r²SCAN run on tetragonal BaAg4Zn4 (space group I4/m) finished: R(450 nm) = 66 %, R(550 nm) = 74 %, R(633 nm) = 74 %, R(650 nm) = 75 %
r²SCAN run on hexagonal Gd3AlVS7 (space group P6_3) finished: valence-band separation Ev1 − Ev2 within the VBM spin channel = 0.26 eV
r2SCAN+rVV10 shifted to the HSE06 gap run on C14H24CuN2O10S4 (space group P-1) finished: direct absorption edge (α = 1 μm⁻¹) = 4.72 eV, theoretical E_onset − Eg = 0.77 eV, direct absorption edge (α = 10 μm⁻¹) = 4.83 eV, optical absorption coefficient for vertical transitions at a wavelength of 589 nm = 0.00 per μm, ideal solar cell efficiency for a 0.5 μm thick absorber with direct absorption only = 0.0 %
r2SCAN+rVV10 run on BaSbBr (space group P21/m) finished: interband ε2 at 3 eV = 4.1, interband ε2 at 5 eV = 4.8
r2SCAN+U run on Cs2BaNp2O7 (space group I4/mmm) finished: E_form = -2.97 eV/atom
r²SCAN run on Li2PbMg3O6 (space group C2/m) finished: shear modulus G = 92.1 GPa, tensile modulus = 223 GPa, Poisson's ratio (μ) = 0.21, mass per unit volume = 5.44 g/cm³, bulk modulus −V(∂P/∂V) = 129 GPa, universal elastic anisotropy index = 0.27
r2SCAN+rVV10 shifted to the HSE06 gap run on hexagonal K6MgS4 (space group P6_3mc) finished: static index of refraction (electronic only) = 1.81, clamped-ion dielectric permittivity ε(∞) = 3.28, n(589 nm) = 1.87, birefringence in the long-wavelength limit = 0.001, Δn at 589 nm = 0.001, Abbe value = 18
r²SCAN run on orthorhombic Sc6Ru5Pd (space group Immm) finished: interband ε2 at 0.5 eV = 62, interband ε2 at 0.75 eV = 24, interband ε2 at 1 eV = 13, interband ε2 at 1.25 eV = 8.9, interband ε2 at 1.5 eV = 9.5, interband ε2 at 2 eV = 12
r²SCAN run on hexagonal Ba3Sr3AuIn2 (space group P-62m) finished: Fermi-level DOS including spin-orbit effects = 0.62 per eV per atom
r²SCAN run on tetragonal NbMoNi14 (space group P4/mmm) finished: atomic volume = 11.2 Å^3/atom
r²SCAN run on tetragonal La3Fe2Si2N3 (space group I4/mmm) finished: atomic volume = 16.2 Å^3/atom
r2SCAN+rVV10 run on monoclinic GdYBr3 (space group C2/m) finished: shortest Gd–Br distance = 2.87 Å, shortest Y–Br distance = 2.90 Å